Computed values

[DFT-PBE] Mg8Mn2Zn3C4 in Cmmm, orthorhombic: enthalpy of formation = 0.42 eV atom⁻¹
[SevenNet-l3i5 (machine-learned potential)] SbTaBi2I2 in P-6m2, hexagonal (remark: doubtful: it includes the strain energy of another functional's geometry): enthalpy of formation = 0.17 eV atom⁻¹
[PBE+U] GdTa3O9 in P21/m: enthalpy of formation = -3.52 eV atom⁻¹
[PW91] Heusler MnRh2Sn in Fm-3m: enthalpy of formation = -0.39 eV atom⁻¹
[DFT-PBEsol] ScCd2SbO6 in Fm-3m, cubic: enthalpy of formation = -1.63 eV atom⁻¹
[DFT-PBE] ScTaMnCo in P4mm: enthalpy of formation = -0.22 eV atom⁻¹
[DFT-PBEsol] RbVO2 in P4/mmm, tetragonal: enthalpy of formation = -0.55 eV atom⁻¹
[DFT-PBEsol] Cu2NF in P-4m2, tetragonal: enthalpy of formation = -0.19 eV atom⁻¹
[DFT-PBEsol] WFeCo3Cu3 in P-4m2, tetragonal: enthalpy of formation = 0.16 eV atom⁻¹
[PET-OMAD-S (machine-learned potential)] PbZnSe2 in P3m1, trigonal: enthalpy of formation = -0.43 eV atom⁻¹
[PET-OMat-S (machine-learned potential)] SnCdHgSe3 in P3m1: enthalpy of formation = -0.34 eV atom⁻¹
[DFT-PBE] Fe3Co2Ni in Cmmm, orthorhombic: enthalpy of formation = -0.02 eV atom⁻¹
[PBE+U] trirutile CoSb2O6: enthalpy of formation = -1.81 eV atom⁻¹
[SevenNet-0 (machine-learned potential)] CoCu3 in Cmmm: enthalpy of formation = 0.12 eV atom⁻¹
[DFT-PBE] TiCr3N4 in Pm-3m, cubic (remark: doubtful): enthalpy of formation = -0.71 eV atom⁻¹
[DFT-r2SCAN] InB2N2P in P3m1, trigonal: enthalpy of formation = -0.01 eV atom⁻¹